the gas-phase oxidative addition Rh(acac)(cod) + HI → RhH(acac)(cod)I, acac: acetylacetonate, cod: 1,5-cyclooctadiene / transition-state theory with Eckart tunneling on ωB97M-V//ωB97X-D3(BJ) (remark: this method missed its lab check on rates; may be far slower at low pressure) / log10 of the rate constant in cm³ molecule⁻¹ s⁻¹ (100 °C, high-pressure limit): -16.6 / log10 of the rate constant in cm³ molecule⁻¹ s⁻¹ (200 °C, high-pressure limit): -16.1 / log10 of the rate constant in cm³ molecule⁻¹ s⁻¹ (300 °C, high-pressure limit): -15.7 / log10 of the rate constant in cm³ molecule⁻¹ s⁻¹ (400 °C, high-pressure limit): -15.4